DFT results

* F-terminated α-quartz SiO₂(0001) (9.7 F/nm²), etch step (*O)2SiF2 + CH3F(g) → (*O)SiF3 + *OCH3 (CH3F breaking the Si-O back bond), 1.44 nm² surface cell: HSE06-D3(BJ)//r2SCAN+rVV10 (remark: r2SCAN+rVV10 missed its lab check on barriers) E_act (adsorbed reactants → TS) 2.99 eV, ΔE‡ measured from the separated reactants 2.83 eV, backward barrier 2.29 eV, overall Ea (max. rise from any state to a later state) 2.99 eV
* β-Si3N4(0001) with 6.0 OH and 6.0 NH per nm², carrying the product of O-H* + MoO2Br2 → O-MoO2Br* + HBr, reaction MoO2Br* + H2 → MoHO2* + HBr, 1.50 nm² supercell: optB88-vdW//r2SCAN+rVV10 (remark: not checked against measurements; the reference surface relaxed to a lower form; the slab has a lower form) surface reaction barrier starting from the adsorbed state 1.52 eV, transition-state energy referenced to the reactants at infinite separation 1.42 eV, adsorbed-product state energy with respect to the isolated reactants 1.20 eV, ΔEr for non-interacting reactants going to non-interacting products 1.54 eV, desorption energy of the gaseous by-product 0.34 eV